First-principles data

With SCAN, we obtain for NbMo2 (P-3m1) a density of states N(E) averaged over approximately EF ± 0.4 eV of 0.551 states/eV per atom.
With PBE+D3(BJ), we obtain for the point defect Sb_Nb in NbWS4 (R3m) (1 in 4) an energy of substitution of 4.79 eV.
Calculations on the (001) surface of diamond-cubic Ge (Fd-3m) (4.3 Å film, hydrogen-capped) with PBE yield an excess energy per unit surface area vs. the bulk and free H2 molecules of 0.590 J/m^2.
Calculations on the (111) surface of Ni (Fm-3m) (10.0 Å film) with PW91 yield a γ_surf of 1.88 J/m^2. In the lab, Ni (fcc, Fm-3m) shows a mean surface energy of 1.8 J/m².
With PBEsol, we obtain for the point defect V_Ti^{×} in half-Heusler TiPtSn (24-atom cell) an average nearest-neighbor outward relaxation at the defect site of 0.066 Å and a maximum atomic displacement in the host lattice of 0.066 Å.
Calculations on NbSi3C4 (P3m1) with GFN1-xTB (tight binding) yield a density of states N(E) averaged over approximately EF ± 0.4 eV of 0.426 states/eV per atom.
Calculations on RuIr (P-6m2) with PBEsol yield a density of states N(E) averaged over approximately EF ± 0.2 eV of 0.861 states/eV per atom and an average Fermi velocity of 5.614 10⁵ m/s.
With HSEsol, we obtain for ordered In0.4Al0.6P0.6As0.4 (R3m) a theoretical lowest direct band-gap energy E_dir of 2.254 eV.
With PET-OMat-S (machine-learned potential), we obtain for the point defect Zr_Hf in ordered Hf0.5Ti0.5S2 (Cmmm) (1 in 4) an energy of substitution of 0.07 eV.
Calculations on the (100) surface of HfZrCu (I4mm) (7.9 Å film) with PBEsol yield a density of states N(E) averaged over approximately EF ± 0.2 eV of 1.015 states/eV per atom.
With PBEsol+D3, we obtain for a (100) slab of theta-aluminium oxide (C2/m) (5.8 Å film) a CBM depth below vacuum of 3.08 eV. When Al2O3 (phase not stated) is measured, the electron affinity is 1.92 eV.
With SevenNet-l3i5+D3(BJ) (machine-learned potential), we obtain for a sheet of 1T-HfSe2 (P-3m1) (2 layers) a cleavage energy of 0.44 J/m^2.
Calculations on a thin (001)-oriented layer of nickel monosilicide (about 8 Å thick, with Ge for the outermost Si) with PBE yield a WF of 4.51 eV.
With LDA, we obtain for a (110) slab of Zr5CN4 (I4/mmm) (4.6 Å film) a WF of 2.94 eV.
With PET-MAD-S 1.6 (machine-learned potential), we obtain for ordered Sn0.25Si0.75S0.25Se1.75 (P1) an atomic volume of 27.1 Å^3/atom.
With PBE, we obtain for ordered Cd0.5Hg0.5Se (P3m1) an atomic volume of 30.4 Å^3/atom.